Simulation summary

CuNiV₂ in P4/mmm, No. 123 | r²SCAN | NN Cu–Cu separation 2.53 Å | NN Ni–Ni separation 2.53 Å | NN V–V separation 2.53 Å
SrRuSn4 in I4/mcm | r²SCAN | electronic density of states at the Fermi level N(E_F) 0.34 per eV per atom
Au₄CaSr₃ in Im3̄m, No. 229 | r²SCAN | absorption cross section per unit volume of a small sphere in water from 400 to 700 nm 36 μm²/μm³ | absorption cross section per unit volume of a small sphere in water from 700 to 1350 nm 8.6 μm²/μm³
AuSrF₆ in P1̄, No. 2 | r²SCAN | E(VB) − E(VB−1) in the spin channel of the valence-band maximum 1.18 eV